When a Cd₂ZnS₃(100) slab in C2 (18.0-Å-thick slab) is calculated with PBE0@PBE, the ionization energy is 7.10 eV.

We ran r2SCAN meta-GGA on a TaNb₅P₆(010) slab in Imm2 (10.0-Å-thick slab) (remark: doubtful: it includes the strain energy of another functional's geometry) and found that its surface energy is 2.78 J/m2.